Computed values

| Compound | Case | Method | Remark | Harmonic-oscillator adsorption free energy at 10 Pa, 200 °C [eV] | Harmonic-oscillator adsorption free energy at 10 Pa, 300 °C [eV] | Harmonic-oscillator adsorption free energy at 10 Pa, 400 °C [eV] |
|---|---|---|---|---|---|---|
| SiBr3N(CH3)2 on Si-terminated tetragonal MoSi2(112) | - | rev-vdW-DF2 | this method missed its lab check on binding energies | 0.48 | 0.78 | 1.08 |
| adsorbed CH4 on Al/Ir-terminated IrAl(110) | - | optB88-vdW//rev-vdW-DF2 | the same calculation in rev-vdW-DF2 missed its lab check on binding energies | 0.65 | 0.80 | 0.95 |
| AlH(N(CH3)2)2 adsorbed on Al/Ni-terminated NiAl(110) | - | RPBE//rev-vdW-DF2 | the same calculation in rev-vdW-DF2 missed its lab check on binding energies | 0.38 | 0.69 | 1.00 |
| CH2CHCHCCH2_ads on molybdenum (111) | - | optB88-vdW//rev-vdW-DF2 | the same calculation in rev-vdW-DF2 missed its lab check on binding energies | -2.12 | -1.82 | -1.52 |
| HCOOH_ads on copper (111) | - | optB88-vdW//rev-vdW-DF2 | the same calculation in rev-vdW-DF2 missed its lab check on binding energies | 0.69 | 0.92 | 1.15 |
| WI4 adsorbed on W(110) | - | RPBE//rev-vdW-DF2 | the same calculation in rev-vdW-DF2 missed its lab check on binding energies; some starts fell apart, so it may be short-lived | -3.30 | -3.00 | -2.71 |
| CH2C(OH)CHCO_ads on platinum (111) | - | optB88-vdW//rev-vdW-DF2 | the same calculation in rev-vdW-DF2 missed its lab check on binding energies | -1.30 | -0.99 | -0.68 |
| Co(CO)4(ads) on CoSi2(111) with Si termination | - | r2SCAN+rVV10//rev-vdW-DF2 | the same calculation in rev-vdW-DF2 missed its lab check on binding energies | -0.55 | -0.24 | 0.06 |
| HI on N-terminated ε-TaN(10-11) | - | optB88-vdW//rev-vdW-DF2 | the same calculation in rev-vdW-DF2 missed its lab check on binding energies; some starts fell apart, so it may be short-lived | -0.06 | 0.16 | 0.39 |
| AlBrCl2(ads) on Al3Ta(110) with Al termination | - | rev-vdW-DF2 | this method missed its lab check on binding energies | -1.03 | -0.77 | -0.51 |
| Ir(111) slab with adsorbed atomic Cl | - | optB88-vdW//rev-vdW-DF2 | the same calculation in rev-vdW-DF2 missed its lab check on binding energies | -2.11 | -1.90 | -1.70 |
| adsorbed PH3 on Co/Si-terminated CoSi(100) | - | rev-vdW-DF2 | this method missed its lab check on binding energies | -0.45 | -0.22 | 0.01 |
| CH3_ads on rhodium (111) | - | r2SCAN+rVV10//rev-vdW-DF2 | the same calculation in rev-vdW-DF2 missed its lab check on binding energies; the slab's lower magnetic state isn't used | -0.94 | -0.70 | -0.46 |
| SiH3Cl adsorbed on Si-terminated ZrSi2(021) (axes c < a < b) | - | r2SCAN+rVV10//rev-vdW-DF2 | the same calculation in rev-vdW-DF2 missed its lab check on binding energies | 0.66 | 0.89 | 1.11 |
| SiH2Br2 adsorbed on Si-terminated TaSi2(10-12) | - | r2SCAN+rVV10//rev-vdW-DF2 | the same calculation in rev-vdW-DF2 missed its lab check on binding energies; some starts fell apart, so it may be short-lived | 0.26 | 0.53 | 0.79 |
| Al/Co-terminated CoAl(110) slab with adsorbed Al(iPr-amd)I2 | iPr-amd: N,N'-diisopropylacetamidinate | optB88-vdW//rev-vdW-DF2 | the same calculation in rev-vdW-DF2 missed its lab check on binding energies; an adsorbate has partly split | -1.97 | -1.66 | -1.36 |